Computed values

isolated Ir adatom on Ir(111) with 0.25 ML of Ta substituted into the surface layer | r2SCAN+rVV10 (remark: the added element's arrangement is assumed) | shortest adatom–Ir bond length at the saddle point of the hop with the lowest activation energy: 2.42 Å | perpendicular height at the transition state for the most favourable hop, referenced to the clean surface's highest atom: 1.86 Å | Bader charge at the transition state of the lowest-barrier hop: -0.21 e | adatom local spin magnetic moment, magnitude, by Hirshfeld analysis at the saddle of the minimum-barrier hop: 1.25 Bohr magnetons